Crystal  Symmetry  Method  Result
Sr$_{3}$CaPu$_{2}$N$_{6}$  No. 12  r2SCAN meta-GGA  abs(m$_{spin}$) on Pu (SOC) 2.66 Bohr magnetons; total m$_{s}$ (with SOC) 5.70 μB per formula unit
MnTa$_{2}$S$_{6}$  No. 2  r2SCAN+rVV10  abs(m$_{spin}$) on Mn (SOC) 4.13 Bohr magnetons
Ti2FePt  P4/mmm  r2SCAN meta-GGA  abs(m$_{spin}$) on Ti (SOC) 0.51 Bohr magnetons; abs(m$_{spin}$) on Fe (SOC) 2.06 Bohr magnetons
Ca$_{2}$PtRuO$_{6}$  No. 12  r2SCAN meta-GGA  abs(m$_{spin}$) on Ru (SOC) 1.12 Bohr magnetons
Mn$_{2}$Ni$_{9}$Ir  No. 123  r2SCAN meta-GGA  abs(m$_{spin}$) on Mn (SOC) 3.62 Bohr magnetons; abs(m$_{spin}$) on Ni (SOC) 0.84 Bohr magnetons; abs(m$_{spin}$) on Ir (SOC) 0.92 Bohr magnetons; total m$_{s}$ (with SOC) 15.21 μB per formula unit
HfNi$_{3}$Pt$_{4}$  No. 139  r2SCAN meta-GGA  abs(m$_{spin}$) on Pt (SOC) 0.17 Bohr magnetons; total m$_{s}$ (with SOC) 2.62 μB per formula unit
Rh5Pt6Zn  Immm  r2SCAN meta-GGA  abs(m$_{spin}$) on Pt (SOC) 0.14 Bohr magnetons; total m$_{s}$ (with SOC) 2.29 μB per formula unit
Au$_{2}$MnAl  No. 225  r2SCAN meta-GGA  abs(m$_{spin}$) on Mn (SOC) 4.10 Bohr magnetons; total m$_{s}$ (with SOC) 4.14 μB per formula unit
Ni$_{5}$Pt$_{4}$Au  No. 123  r2SCAN meta-GGA  abs(m$_{spin}$) on Pt (SOC) 0.38 Bohr magnetons; total m$_{s}$ (with SOC) 5.65 μB per formula unit
Ti$_{2}$CoPt$_{2}$CuZn$_{2}$  No. 115  r2SCAN meta-GGA  abs(m$_{spin}$) on Co (SOC) 1.67 Bohr magnetons
Ta$_{6}$VW  No. 65  r2SCAN meta-GGA  abs(m$_{spin}$) on V (SOC) 1.57 Bohr magnetons
Zr$_{8}$FeIr$_{3}$  No. 21  r2SCAN meta-GGA  abs(m$_{spin}$) on Fe (SOC) 1.72 Bohr magnetons
TaCoIrPt  Pmmm  r2SCAN meta-GGA  abs(m$_{spin}$) on Co (SOC) 1.57 Bohr magnetons
Ag2Sc2US6  C2/m  r2SCAN meta-GGA  abs(m$_{spin}$) on U (SOC) 1.75 Bohr magnetons
Sr$_{2}$NpZrO$_{6}$  No. 12  r2SCAN meta-GGA  abs(m$_{spin}$) on Np (SOC) 2.44 Bohr magnetons
MgFePt$_{6}$  No. 123  r2SCAN meta-GGA  abs(m$_{spin}$) on Fe (SOC) 3.54 Bohr magnetons; total m$_{s}$ (with SOC) 4.56 μB per formula unit
Rb2MnPo2S6  P63/mcm  r2SCAN+rVV10  abs(m$_{spin}$) on Mn (SOC) 4.39 Bohr magnetons; total m$_{s}$ (with SOC) 4.98 μB per formula unit
Li$_{4}$FePtO$_{6}$  No. 5  r2SCAN+U  abs(m$_{spin}$) on Fe (SOC) 3.80 Bohr magnetons; abs(m$_{spin}$) on Pt (SOC) 0.15 Bohr magnetons; total m$_{s}$ (with SOC) 4.11 μB per formula unit
FeU2Se5  C2/c  r2SCAN meta-GGA  abs(m$_{spin}$) on Fe (SOC) 3.42 Bohr magnetons; abs(m$_{spin}$) on U (SOC) 1.94 Bohr magnetons
Na$_{2}$HgF$_{6}$  No. 58  r2SCAN meta-GGA  abs(m$_{spin}$) on Hg (SOC) 0.58 Bohr magnetons; abs(m$_{spin}$) on F (SOC) 0.23 Bohr magnetons; total m$_{s}$ (with SOC) 1.96 μB per formula unit
CmCl$_{3}$  No. 176  r2SCAN meta-GGA  magnitude of the Cm spin magnetic moment with spin-orbit coupling 6.61 Bohr magnetons
Tl3Mn2USe6  C2/m  r2SCAN+rVV10  abs(m$_{spin}$) on Mn (SOC) 4.38 Bohr magnetons; abs(m$_{spin}$) on U (SOC) 1.46 Bohr magnetons; total m$_{s}$ (with SOC) 10.92 μB per formula unit
BiCuF6  Fm-3m  r2SCAN+U  abs(m$_{spin}$) on Cu (SOC) 1.12 Bohr magnetons
La$_{2}$UPuN$_{6}$  No. 14  r2SCAN meta-GGA  abs(m$_{spin}$) on Pu (SOC) 1.75 Bohr magnetons; total m$_{s}$ (with SOC) 1.87 μB per formula unit
Rb$_{2}$CoAuO$_{4}$  No. 38  r2SCAN+U  abs(m$_{spin}$) on Co (SOC) 1.69 Bohr magnetons
mullite-type YbMn$_{2}$O$_{5}$  -  r2SCAN+U  abs(m$_{spin}$) on Yb (SOC) 0.83 Bohr magnetons
Ti$_{2}$IrAu  No. 123  r2SCAN meta-GGA  abs(m$_{spin}$) on Ti (SOC) 0.53 Bohr magnetons
Fr$_{3}$LiIrO$_{4}$  No. 15  r2SCAN meta-GGA  abs(m$_{spin}$) on Ir (SOC) 1.13 Bohr magnetons; abs(m$_{spin}$) on O (SOC) 0.26 Bohr magnetons
CrSbSe$_{4}$  No. 12  r2SCAN+rVV10  abs(m$_{spin}$) on Cr (SOC) 2.81 Bohr magnetons
LiTlUBr$_{6}$  No. 163  r2SCAN+U  abs(m$_{spin}$) on U (SOC) 1.85 Bohr magnetons; total m$_{s}$ (with SOC) 1.90 μB per formula unit
Sc$_{3}$Zr$_{3}$FeTe$_{2}$  No. 189  r2SCAN meta-GGA  abs(m$_{spin}$) on Fe (SOC) 1.96 Bohr magnetons
Ta$_{6}$CrAl  No. 200  r2SCAN meta-GGA  abs(m$_{spin}$) on Cr (SOC) 2.46 Bohr magnetons; total m$_{s}$ (with SOC) 1.31 μB per formula unit